harmonic transition-state theory on RPBE//rev-vdW-DF2 gives AlBrCl3* -> AlBrCl2* + Cl* on γ-TiAl(110) with Al termination (remark: DFT didn't follow the whole path) a log10 of the forward rate constant in s⁻¹ (200 °C) of 4.3, a log10 of the forward rate constant in s⁻¹ (300 °C) of 5.8, a log10 of the forward rate constant in s⁻¹ (400 °C) of 6.9 and a log10 of the backward rate constant in s⁻¹ (300 °C, per site at unit coverages) of 2.2.